formula, symmetry, case, functional, remark, result
CdZn(CN2)2, No. 24, -, r2SCAN+rVV10, -, total magnetic moment per atom 0.00 Bohr magnetons per atom
Bi4Au2O9, No. 114, -, DFT-r2SCAN, -, ε_elec from r2SCAN 6.46
CuS2, No. 58, (101)-oriented surface, r2SCAN+rVV10, -, surface energy σ 0.48 J m⁻²
Zn2InPSe2, No. 44, temperature: 300, r2SCAN+rVV10, -, "largest eigenvalue of κ_lat (r2SCAN, phonon BTE, T = 300 K) 13.75 W m⁻¹ K⁻¹; average LTC at 300 K excluding isotope scattering, from r2SCAN Boltzmann transport calculations 12.95 W m⁻¹ K⁻¹; four-phonon contribution to the total scattering rate of heat-carrying phonons at 300 K (BTE, r2SCAN) 15.7 %; r2SCAN BTE mean free path Λ50 at 50% thermal conductivity accumulation at 300 K 141.8 nm; BTE-calculated LTC along the a axis at 300 K using r2SCAN 13.75 W m⁻¹ K⁻¹; κ_lat,b (300 K, BTE, r2SCAN) 12.06 W m⁻¹ K⁻¹"
rock-salt ZrN, -, -, DFT-r2SCAN, -, "r2SCAN logarithmically averaged phonon energy ħω_log 29.4 meV; λL (clean limit, r2SCAN) 30 nm; clean-limit coherence length (r2SCAN) 56 nm; relative spread of the superconducting gap Δk across the Fermi surface in r2SCAN 46 %; electron–phonon coupling constant times mean square phonon energy in r2SCAN 1221 meV²"
BaZn2N2, No. 141, -, r2SCANh, -, ΔEf -0.36 eV per atom
Zr3Cu2AlN, Fd-3m, -, DFT-PBEsol, -, ρ 6.99 g/cm^3; formation energy with respect to competing phases -33 meV/atom; density of states at the Fermi energy 0.92 per eV per atom
Sr3Ga2P4, No. 15, -, DFT-r2SCAN, -, volume per atom 25.0 Å^3/atom
Ba2PN3, No. 64, -, r2SCAN+rVV10, -, ΔEf -1.15 eV per atom
η-AuSn4, Ccce, -, DFT-r2SCAN, -, incompressibility 61 GPa
CuW2N3, No. 164, -, DFT-r2SCAN, -, ΔEf -0.34 eV per atom
La2CuThO6, No. 123, temperature: 300, Boltzmann equation in r2SCAN, without scattering by spins, "r2SCAN BTE lattice thermal conductivity at 300 K, averaged over x, y and z 7.06 W m⁻¹ K⁻¹; lattice thermal conductivity along the least conductive direction at 300 K (r2SCAN) 4.35 W m⁻¹ K⁻¹; lattice thermal conductivity anisotropy κ_max/κ_min at 300 K (r2SCAN) 1.9"